Computed values

Crystal	Space group	Functional	Result
Al$_2$CuAgS$_4$	I-42m	r²SCAN	D$_{calc}$ 3.735 g/cm^3; mean nearest-neighbor separation 2.310 Å; unit cell dimension a 5.302 Å; cell parameter along the c axis 11.19 Å; average distance from the S site to its 4 nearest neighbors 2.343 Å
CdKSbBrF$_5$	P1	GGA-PBEsol	D$_{calc}$ 3.743 g/cm^3; mean nearest-neighbor separation 2.206 Å; unit cell dimension a 5.906 Å; unit cell dimension b 6.064 Å; cell parameter along the c axis 6.282 Å; average distance from the F site to its 2 nearest neighbors 2.226 Å
ordered Hf$_{0.5}$Ti$_{0.5}$Se$_{0.75}$S$_{1.25}$	P1	r2SCAN+rVV10	D$_{calc}$ 5.349 g/cm^3; mean nearest-neighbor separation 2.483 Å; unit cell dimension a 6.186 Å; unit cell dimension b 6.944 Å; cell parameter along the c axis 6.967 Å; average distance d$_{avg}$ from S to the 3 nearest atoms 2.490 Å
PdTiB	P-3m1	r²SCAN	D$_{calc}$ 7.526 g/cm^3; mean nearest-neighbor separation 2.238 Å; unit cell dimension a 2.958 Å; cell parameter along the c axis 9.612 Å; average distance from the Pd site to its 12 nearest neighbors 2.866 Å
monoclinic CdZn2SeTeS	Cm	GGA-PBEsol	D$_{calc}$ 5.372 g/cm^3; mean nearest-neighbor separation 2.451 Å; unit cell dimension a 21.50 Å; unit cell dimension b 4.120 Å; cell parameter along the c axis 7.121 Å; lattice angle β of the conventional cell 109.2 deg
AlCu$_4$Mo	Cmmm	r²SCAN	D$_{calc}$ 8.211 g/cm^3; mean nearest-neighbor separation 2.544 Å; unit cell dimension a 3.701 Å; unit cell dimension b 11.09 Å; cell parameter along the c axis 3.715 Å; average distance from the Mo site to its 10 nearest neighbors 2.648 Å
Sr$_3$CaBa$_2$F$_6$	C2/m	r²SCAN	D$_{calc}$ 3.657 g/cm^3; mean nearest-neighbor separation 2.463 Å; unit cell dimension a 7.398 Å; unit cell dimension b 12.79 Å; cell parameter along the c axis 7.085 Å; lattice angle β of the conventional cell 110.5 deg
ordered Hf$_{0.5}$Zr$_{0.5}$H$_2$	P4/mmm	r²SCAN	D$_{calc}$ 8.559 g/cm^3; mean nearest-neighbor separation 2.049 Å; average distance d$_{avg}$ from Zr to the 8 nearest atoms 2.070 Å; average distance d$_{avg}$ from Hf to the 8 nearest atoms 2.044 Å